Simulation summary

Compound	Space group	Functional	Result	measured
Ni4Pd5Ag	P4/mmm	r2SCAN + spin-orbit coupling	MCA constant -0.40 MJ/m³; magnetocrystalline anisotropy (MCA) -0.084 meV per magnetic atom	-
Ti2Co2Ni	Cmcm	r2SCAN + spin-orbit coupling	MCA constant 0.15 MJ/m³; magnetocrystalline anisotropy (MCA) 0.029 meV per magnetic atom	-
Ta$_6$FeGa$_2$	#189	r2SCAN + spin-orbit coupling	MCA constant -0.093 MJ/m³; magnetocrystalline anisotropy (MCA) -0.086 meV per magnetic atom	-
Cs$_2$ReCl$_6$ (cesium hexachlororhenate)	#225	r2SCAN + spin-orbit coupling	MCA constant 0.060 MJ/m³; magnetocrystalline anisotropy (MCA) 0.098 meV per magnetic atom	-
Cr3Rh3Ir2	Immm	r2SCAN + spin-orbit coupling	MCA constant 11.5 MJ/m³; magnetocrystalline anisotropy (MCA) 2.6 meV per magnetic atom; μ₀H_a 140 T; magnetic hardness parameter κ 18.78; theoretical limit of the magnetic energy product (BH)_max 8 kJ/m³	-
Ni$_3$Pt$_2$	#43	r2SCAN + spin-orbit coupling	MCA constant 0.53 MJ/m³; magnetocrystalline anisotropy (MCA) 0.071 meV per magnetic atom; μ₀H_a 2.3 T; magnetic hardness parameter κ 1.38; theoretical limit of the magnetic energy product (BH)_max 70 kJ/m³	-
Co2Ni5Pd4	C2/m	r2SCAN + spin-orbit coupling	MCA constant 0.21 MJ/m³; magnetocrystalline anisotropy (MCA) 0.025 meV per magnetic atom; μ₀H_a 0.68 T; magnetic hardness parameter κ 0.66; theoretical limit of the magnetic energy product (BH)_max 122 kJ/m³	-
Fe$_5$Pt$_6$Al	#65	r2SCAN + spin-orbit coupling	MCA constant 2.59 MJ/m³; magnetocrystalline anisotropy (MCA) 0.54 meV per magnetic atom; μ₀H_a 5.3 T; magnetic hardness parameter κ 1.47; theoretical limit of the magnetic energy product (BH)_max 302 kJ/m³	-
Ra$_3$Mn$_2$O$_8$	#166	r2SCAN + spin-orbit coupling	MCA constant -0.038 MJ/m³; magnetocrystalline anisotropy (MCA) -0.026 meV per magnetic atom	-
Ni$_2$MnAl	#139	r2SCAN + spin-orbit coupling	MCA constant -0.27 MJ/m³; magnetocrystalline anisotropy (MCA) -0.027 meV per magnetic atom	-
NiAs-type chromium antimonide	-	r2SCAN + spin-orbit coupling	MCA constant 1.88 MJ/m³; magnetocrystalline anisotropy (MCA) 0.49 meV per magnetic atom	-
Co3Pt5	P4/mmm	r2SCAN + spin-orbit coupling	MCA constant -0.50 MJ/m³; magnetocrystalline anisotropy (MCA) -0.11 meV per magnetic atom	-
Rh2VAl	I4/mmm	r2SCAN + spin-orbit coupling	MCA constant 0.37 MJ/m³; magnetocrystalline anisotropy (MCA) 0.13 meV per magnetic atom; μ₀H_a 4.2 T	-
FeNiRh$_4$Ga$_2$	#123	r2SCAN + spin-orbit coupling	MCA constant 0.68 MJ/m³; magnetocrystalline anisotropy (MCA) 0.22 meV per magnetic atom; μ₀H_a 2.4 T; magnetic hardness parameter κ 1.31; theoretical limit of the magnetic energy product (BH)_max 100 kJ/m³	-
Mn$_{15}$Co$_4$Ga	#123	r2SCAN + spin-orbit coupling	MCA constant 0.31 MJ/m³; magnetocrystalline anisotropy (MCA) 0.027 meV per magnetic atom; μ₀H_a 0.77 T; magnetic hardness parameter κ 0.62; theoretical limit of the magnetic energy product (BH)_max 207 kJ/m³	-
RaZnCm$_2$S$_5$	#140	r2SCAN + spin-orbit coupling	MCA constant 0.68 MJ/m³; magnetocrystalline anisotropy (MCA) 0.45 meV per magnetic atom	-
Cr$_2$Ni$_5$Ir	#55	r2SCAN + spin-orbit coupling	MCA constant 0.71 MJ/m³; magnetocrystalline anisotropy (MCA) 0.20 meV per magnetic atom; μ₀H_a 4.2 T; magnetic hardness parameter κ 2.21; theoretical limit of the magnetic energy product (BH)_max 36 kJ/m³	-
Fe$_2$Pd$_9$Zn	#123	r2SCAN + spin-orbit coupling	MCA constant -0.62 MJ/m³; magnetocrystalline anisotropy (MCA) -0.33 meV per magnetic atom	-
CoNi6Rh	P4/mmm	r2SCAN + spin-orbit coupling	MCA constant -0.63 MJ/m³; magnetocrystalline anisotropy (MCA) -0.050 meV per magnetic atom	-
Y2TiGe2	P4/mbm	r2SCAN + spin-orbit coupling	MCA constant -0.021 MJ/m³; magnetocrystalline anisotropy (MCA) -0.015 meV per magnetic atom	-
HfTiI6	C2/m	r2SCAN + spin-orbit coupling	MCA constant 0.0039 MJ/m³; magnetocrystalline anisotropy (MCA) 0.0075 meV per magnetic atom	-
hcp iron	#194	r2SCAN + spin-orbit coupling	MCA constant -1.74 MJ/m³; magnetocrystalline anisotropy (MCA) -0.13 meV per magnetic atom	Fe (cubic): magnetic anisotropy constant 0.048 MJ/m³ (298 K)
Fe$_3$Pd$_3$Pt$_2$	#47	r2SCAN + spin-orbit coupling	MCA constant 1.33 MJ/m³; magnetocrystalline anisotropy (MCA) 0.31 meV per magnetic atom; μ₀H_a 2.8 T; magnetic hardness parameter κ 1.07; theoretical limit of the magnetic energy product (BH)_max 289 kJ/m³	-
V3MnFe2	P4/mmm	r2SCAN + spin-orbit coupling	MCA constant 0.079 MJ/m³; magnetocrystalline anisotropy (MCA) 0.0065 meV per magnetic atom; μ₀H_a 0.71 T; magnetic hardness parameter κ 1.12; theoretical limit of the magnetic energy product (BH)_max 16 kJ/m³	-